Calculated properties

formula & symmetry & system & theory & remark & result \\
\hline
CdSe (cadmium selenide) & Fm$\bar{3}$m & (001)-oriented surface, 14.2 Å thick film & AM05 & doubtful & DOS within ~0.2 eV of E$_F$ 0.142 states/eV per atom \\
ordered LaIn$_{0.5}$Ga$_{5.5}$ & Cm & - & DFT (PBEsol) & doubtful & DOS within ~0.4 eV of E$_F$ 0.186 states/eV per atom \\
K$_2$PtC$_2$ (potassium platinum carbide) & P$\bar{3}$m1 & (11$\bar{2}$0)-oriented surface, 10.2 Å thick film & DFT (r2SCAN) & - & mean NN distance 2.033 Å; slab thickness between the outermost nuclei 7.750 Å; shortest nearest-neighbor distance 1.269 Å \\
lacunar spinel V$_4$GaS$_8$(001) & F$\bar{4}$3m & 9.6 Å thick film & DFT (LDA) & - & net magnetization 0.13 Bohr magnetons per atom \\
HfW$_2$GeO$_8$ & Immm & - & DFT (PBEsol) & - & DOS within ~0.4 eV of E$_F$ 0.300 states/eV per atom \\
In$_5$AlAs$_2$Sb$_4$ & Pm & - & r2SCAN+D3(BJ) & doubtful: it includes the strain energy of another functional's geometry & formation energy from the elements -0.25 eV atom⁻¹ \\
TaWTe$_4$ (tantalum tungsten telluride) & P$\bar{6}$m2 & neutral Te vacancy (next to 3 W), calculated in a cell of 24 atoms & rev-vdW-DF2 & doubtful & DOS within ~0.4 eV of E$_F$ 0.533 states/eV per atom \\
MgLa6Al & P4/mmm & Au substituting for Mg, 1 in 4 & DFT (PBEsol) & - & DOS within ~0.4 eV of E$_F$ 1.262 states/eV per atom \\
Lu$_2$Si$_3$N$_4$O$_3$(100) & P$\bar{4}$2$_1$m & 11.4 Å thick film & DFT (PBE) & - & mean NN distance 1.752 Å; slab thickness between the outermost nuclei 10.19 Å; shortest nearest-neighbor distance 1.585 Å \\
ordered Ga$_{0.5}$In$_{0.5}$Sb & P3m1 & - & DFT (LDA) & - & DOS within ~0.4 eV of E$_F$ 0.063 states/eV per atom \\
FeB-type TiSi & Pnma & - & DFT (r2SCAN) & - & DOS within ~0.2 eV of E$_F$ 0.267 states/eV per atom \\
CsRb3 & Fm-3m & Ba substituting for Cs, 1 in 8 & DFT (PBEsol) & - & lattice constant a 11.26 Å; average distance from the dopant site to its 8 nearest neighbors 4.772 Å; ΔV$_{atom}$/V$_{atom}$ -1.916 % \\